DFT results

Within PBEsol, the band of the torsion of OH bonded to Hf (the higher in wavenumber of 2 such; one mode per cell) at the reacting site after the step O-Hf(C5H5)(NMe2)(OH)* + H2O → O-Hf(C5H5)(OH)2* + HNMe2 (earlier: HfCp(NMe2)3 binds at O-H and loses NMe2 as HNMe2, then H2O replaces the grafted group's NMe2 with OH, releasing HNMe2) on α-cristobalite SiO2(101) with 4.9 single silanols per nm² (1.6 nm² cell) (remark: such values missed their lab check in r2SCAN+rVV10; the product may have lower forms; less sure, as it couples to atoms that were held) is found to have a harmonic frequency of 608 cm^-1.